First-principles data

## elementary step Zr(CH3)2(ads) + H(ads) → Zr(CH3)(ads) + CH4(ads) on D023-ZrAl3(110) (Al termination)
RPBE//rev-vdW-DF2 results
remark: the saddle is only one stage's, and another may be higher; DFT didn't follow the whole path
activation barrier with respect to the separately adsorbed reactants: 0.81 eV

## reaction Rh(MeCp)(chd)* + O* → Rh(cyclo[CH2CHCHCHCHCH])(MeCp)* + OH* on Rh(211) precovered with 7.9 O per nm², 1.78 nm² cell, chd: 1,3-cyclohexadiene
rev-vdW-DF2 results
remark: this method missed its lab check on clean surfaces' barriers; the layer rearranges into a higher form than its reference, and a lower one may exist; an adsorbate's ring lies on the surface, and has nearly left its metal
activation barrier with respect to the separately adsorbed reactants: 0.92 eV

## the reaction Mo(N(CH3)2)4* + O* → Mo(CH3NCH2)(N(CH3)2)3* + OH* on Mo(321) precovered with 10.8 O per nm², 1.67 nm² cell
rev-vdW-DF2 results
remark: this method missed its lab check on clean surfaces' barriers; the layer rearranges into a higher form than its reference, and a lower one may exist
activation barrier with respect to the separately adsorbed reactants: 1.24 eV

## reaction Al(CH3)2Cl* + NiCl2* → Al(CH3)2Cl2* + NiCl* on the Al/Ni-terminated NiAl(110) surface
rev-vdW-DF2 results
remark: this method missed its lab check; further bonds break past the saddle
activation barrier with respect to the separately adsorbed reactants: 0.25 eV

## the reaction CHCCCHO* + O* → CHCCCO* + OH* on Ir(100)
RPBE//rev-vdW-DF2 results
activation barrier with respect to the separately adsorbed reactants: 0.83 eV

## reaction Ru(Cp)* + H* → Ru* + CpH* on Al-terminated RuAl(100)
RPBE//rev-vdW-DF2 results
remark: the saddle is only one stage's, and another may be higher; DFT didn't follow the whole path; the saddle is mainly another motion than the bond's breaking
activation barrier with respect to the separately adsorbed reactants: 2.61 eV

## reaction HfCpNCl2* + H* → HfCpNCl* + HCl* on Hf/N-terminated HfN(100)
optB88-vdW//rev-vdW-DF2 results
remark: the same calculation in rev-vdW-DF2 missed its lab check; freeing the products takes more than this barrier; only an estimate, as no saddle converged; a reactant or product has no intact minimum
activation barrier with respect to the separately adsorbed reactants: 2.15 eV

## reaction Al(C2H5)* + H* → Al* + C2H6* on Al/Cu-terminated η2-CuAl(001) (axes b < c < a)
r2SCAN+rVV10//rev-vdW-DF2 results
remark: the same calculation in rev-vdW-DF2 missed its lab check; a lower minimum lies just before the saddle
activation barrier with respect to the separately adsorbed reactants: 1.14 eV

## RuCl4* + Zn* → RuCl3* + ZnCl* over Ru(0001) at an Zn precoverage of 15.7 per nm², slab cell with a surface area of 1.02 nm²
r2SCAN+rVV10//rev-vdW-DF2 results
remark: the same calculation in rev-vdW-DF2 missed its lab check on clean surfaces' barriers; the path's real top is probably higher; the barrier may be too low, as DFT didn't follow the whole path; only an estimate, as no saddle converged
activation barrier with respect to the separately adsorbed reactants: 0.23 eV